First-principles data

formula; space group; system; theory; theoretical electronic band gap [eV]
monoclinic SnGe7Si4; Cm; biaxial ε∥ = -0.75%, (010) plane; DFT-PBE; 0.00